We ran ωB97M-V/SMD//B3LYP-D4 with 12 explicit outer waters plus a DLPNO-CCSD(T) correction found without them on the aqueous equilibrium [GaI(H2O)5]²⁺ + I⁻ ⇌ [GaI2(H2O)4]⁺ + H2O (remark: the same calculation in ωB97M-V/SMD missed its lab check; the method's mean absolute error on like measurements is 2.3 log units) and found that its log10 of the association constant at 25 °C is -4.1.
We ran r2SCAN+rVV10 on a substrate-free Hf0.5Zr0.5O2 film with a thickness of 6 cation layers, cut parallel to the (001) plane of the polar Pca21 crystal (polar axis c, Hf and Zr in alternating planes, 1×2 cell, with 2 OH⁻ on the positive face and 2 H⁺ on the negative face, doped with 2 Nd for Hf and 1 O vacancy per 53 Å² cell, dopants in the outermost cation layer at the negative face) (remark: not checked against measurements) and found that its average ECN of Nd is 5.2, its average nearest-neighbor bond length of Nd is 2.346 Å, its mean Nd Bader charge is 2.19 e, its closest Nd···Nd contact distance is 5.06 Å, its d_min(Nd–V_O) is 1.76 Å and its change in bond vectors far from the dopant atoms (mean) is 0.02 Å.
When the isolated In adatom on Au(111) at an A step (square microfacet) is calculated with transition-state theory on r2SCAN+rVV10 (remark: this method missed its lab check on barriers), the step-edge diffusion hop rate per path along the lower side of the step at 25 °C is 6.3e+07 s⁻¹, the step-edge diffusion hop rate per path along the lower side of the step at 100 °C is 5.4e+08 s⁻¹, the step-edge diffusion hop rate per path along the lower side of the step at 250 °C is 6.3e+09 s⁻¹ and the step-edge diffusion hop rate per path along the lower side of the step at 400 °C is 2.4e+10 s⁻¹.
When the splitting of the Ge-Ge bond by HF under aqueous conditions in the Ge(GeH3)(OH)2-GeH3 cluster representing germanium (extra explicit waters: 6, etchant: 1 M, mechanism: associative) is calculated with LC-ωPBE-D3(BJ)/SMD//B3LYP-D4 (remark: this method missed its lab check; ωB97M-V's barriers for Ge and SiGe are far above those from measured etch rates), the Gibbs free energy barrier at 25 °C (largest rise from the reactants or any preceding minimum) is 147.0 kJ/mol and the base-10 logarithm of the per-bond Eyring rate in s⁻¹ at 25 °C and an etchant concentration of 1 mol L⁻¹ is -13.0.
When solid Er(C9H15O2)3(bipy) (C9H15O2 has SMILES CC(C)C(=O)C=C([O-])C(C)C) (molecular crystal, space group P-1, Z = 4 in the primitive cell) is calculated with rev-vdW-DF2, the density ρ is 1.406 g/cm³.
We ran RPBE//r2SCAN+rVV10 on the reaction LaI* + Cl* + HI(g) → LaI2* + HCl(g) at a top La atom (originally bonded to 8 Cl) on (10-10)-oriented LaCl3 surface (in-plane supercell area: 1.96 nm2) (remark: not checked against measurements) and found that its reaction energy of the ligand uptake step is 0.05 eV.
We ran HSE06 on Ca at the Al position (CaAl) in MgAl2O4 spinel [No. 227] (atoms exchanged with reservoirs of the pure elements) (remark: a lower state may be missing; not checked against measurements) and found that its ΔH_f (E_F = E_VBM + E_g/2) is 2.66 eV, its lowest-formation-energy charge state at midgap is -1 e, its formation energy at the VBM for charge state +1 is 5.09 eV, its formation energy at the VBM for charge state 0 is 5.44 eV and its formation energy at the VBM for charge state -1 is 6.25 eV.
We ran r2SCAN on the 10 O atoms (those within 4 Å of the defect) at an O vacancy (charge 0; the missing O was bonded to 1 In, 1 Ga and 1 Zn; nearest metals In at 1.3 Å, Ga at 1.7 Å, Zn at 3.2 Å, In at 3.4 Å and Zn at 3.5 Å) in amorphous indium gallium zinc oxide with an atomic ratio of In:Ga:Zn = 1:2:1 (remark: not checked against measurements; a learned potential made the glass; includes a lasting rearrangement of the glass) and found that its mean O 1s binding energy shift in the initial-state approximation, relative to the same atoms without the defect is 0.02 eV.
We ran LDA on wurtzite GaN alloyed with Li and Ta at 4.17% and 4.17% of the cation sites, respectively (zero stress, one Ga44Li2Ta2N48 special quasirandom structure (SQS), single-domain) (remark: not checked against measurements) and found that its e33 piezoelectric coefficient is 0.91 C/m2, its e31 piezoelectric coefficient is -0.45 C/m2, its e15 piezoelectric coefficient is -0.30 C/m2 and its clamped-film piezoelectric coefficient e31,f is -0.70 C/m2.
When the band of the O-H stretch of weakly hydrogen-bonded OH bonded to Si (the lower in wavenumber of 2 such; 2 modes per cell) at the reacting site before the step O-H* + Mo(NMe2)4 → O-Mo(NMe2)3* + HNMe2 on SiO2(101) (α-cristobalite, 4.9 single silanols/nm²) (slab model with a cell area of 1.6 nm²) is calculated with PBEsol (remark: such values missed their lab check in r2SCAN+rVV10), the intensity-weighted mean harmonic frequency is 3492 1/cm.
When tetragonal P42/nmc ZrO2 (lattice-matched to the polar phase's (101) plane under -2% biaxial strain, in its own preferred orientation by energy) is calculated with r2SCAN (remark: the same calculation in r2SCAN+rVV10 missed its lab check), the ΔE vs. polar Pca21 film is 29.0 meV per formula unit.
When a defect pair of Mo at the In position and F at an interstitial site (Mo_In–F_i) in cubic In2O3 (most favourable atomic arrangement for each defect charge) is calculated with HSE06 (remark: the supercell may bias an open shell's anisotropy; not checked against measurements), the lowest (most negative or least positive) strain derivative of the formation energy among defect orientations, (001) biaxial tension, charge state +1, Fermi level at the valence band maximum is -36 meV/%, the maximum dE_f/dε over defect orientations for biaxial tensile strain in the (001) plane, q = +1, E_F at the VBM is 3 meV/%, the rate of change of the formation energy with uniaxial-stress tensile strain along [110], q = +1, Fermi energy at the valence band edge, lowest value over orientations is -45 meV/% and the upper limit over orientations of the formation energy vs. tensile strain slope, uniaxial stress along [110], charge +1, Fermi energy at the valence band edge is 21 meV/%.
We ran r2SCAN on a Zn atom (bonded to 3 O at 1.88 to 1.90 Å) in amorphous GaZnO_x (Ga/Zn = 1/5) (quenched structure 4, no defects) (remark: such values missed their lab check; a learned potential made the glass) and found that its ⁶⁷Zn quadrupolar coupling constant C_Q is 56.8 MHz and its η (EFG) is 0.14.
When the reaction N2H4(g) + H* → N2H3* + H2(g) (exchange with a surface group; the molecule's H atom bonds to the surface group's H atom, and the rest of the molecule stays on the surface) at a surface Ga atom on otherwise clean GaN(10-10) surface (1.32 nm² simulation cell) is calculated with ωB97M-V//r2SCAN+rVV10 (remark: not checked against measurements), the reaction energy ΔE, separated reactants → separated products is -0.46 eV, the energy of the separated products relative to the separated reactants, at the best site found is -1.16 eV, the ΔE_rxn from the separated reactants to the adsorbed products, prior to desorption is -0.67 eV and the desorption energy E_des (gaseous product) is 0.21 eV.
When the elementary step RhCl(PF3)2* → Rh(PF3)2* + Cl* on Zn-covered Rh(111) with 15.9 preadsorbed Zn atoms per nm² (periodic surface cell of 1.57 square nanometres) is calculated with harmonic transition-state theory on r2SCAN+rVV10//rev-vdW-DF2 (remark: the same calculation in rev-vdW-DF2 missed its lab check on clean surfaces' barriers; the slab's lower magnetic state isn't used; may be too fast, as any rise to the separated fragments isn't counted), the log10 of the probability of reaction per surface impingement from the gas at 300 °C is 0.0.
We ran r2SCAN+rVV10 on a gain peak (mostly the O-H stretch of OH bonded to two Hf; the higher in wavenumber of 2 such) in the infrared difference spectrum (after less before, reacting groups only, field normal to the surface, 20 cm-1 line width) of the step O-H* + O-MoO2Cl* → (O)2MoO2* + HCl (earlier: MoO2Cl2 binds at O-H and loses Cl as HCl) on hydroxylated (001) surface of monoclinic HfO2 with 7.6 bridging OH groups per nm² (slab model with a cell area of 1.1 nm²) (remark: such values missed their lab check in r2SCAN+rVV10; the product may have lower forms) and found that its vibrational frequency in the harmonic approximation is 3850 1/cm.